Simulation summary

compound; space group; theory; a-axis lattice constant [Å]; measured
thiospinel CuIr2S4; Fd-3m; r²SCAN; 9.855; a = 9.92 Å (cuproiridisite)